{"compound": "GdOs2B2", "space_group": "Fddd", "method": "DFT (r2SCAN)", "formation energy [eV per atom]": -0.51}
{"compound": "MnCr3(PO4)6", "space_group": "P1", "method": "r2SCAN+U", "formation energy [eV per atom]": -2.14}
{"compound": "BaMg2(PO4)2", "space_group": "P-3", "method": "DFT (r2SCAN)", "formation energy [eV per atom]": -2.94}
{"compound": "SrRhPdGa2", "space_group": "I-4m2", "method": "DFT (r2SCAN)", "formation energy [eV per atom]": -0.75}
{"compound": "SrPt2Be2", "space_group": "Fddd", "method": "DFT (r2SCAN)", "formation energy [eV per atom]": -0.82}
{"compound": "Ta2RhGa3", "space_group": "P63/mmc", "method": "DFT (r2SCAN)", "formation energy [eV per atom]": -0.44}
{"compound": "Hf3FeGa3", "space_group": "C2/m", "method": "DFT (r2SCAN)", "formation energy [eV per atom]": -0.47}
{"compound": "C10H22Cl4N2Pt", "space_group": "P21/c", "method": "r2SCAN+rVV10", "formation energy [eV per atom]": -0.32}
{"compound": "CsCuHfTe2Se", "space_group": "P21/m", "method": "r2SCAN+rVV10", "formation energy [eV per atom]": -1.08}
{"compound": "Rb3LiPa2Te6", "space_group": "C2/m", "method": "r2SCAN+rVV10", "formation energy [eV per atom]": -1.23}
{"compound": "K2MgHf2Te6", "space_group": "C2/m", "method": "r2SCAN+rVV10", "formation energy [eV per atom]": -1.09}
{"compound": "AgPtO3", "space_group": "Fd-3m", "method": "DFT (r2SCAN)", "formation energy [eV per atom]": -0.43}
{"compound": "La2ScRhPd2Sn3", "space_group": "Amm2", "method": "DFT (r2SCAN)", "formation energy [eV per atom]": -0.92}
{"compound": "AuBi", "space_group": "P63/mmc", "method": "r2SCAN+rVV10", "formation energy [eV per atom]": 0.00}
{"compound": "La6SbAs3P2", "space_group": "C2/m", "method": "r2SCAN+rVV10", "formation energy [eV per atom]": -1.75}
{"compound": "Zr5Fe4Pd", "space_group": "P4/mmm", "method": "DFT (r2SCAN)", "formation energy [eV per atom]": -0.16}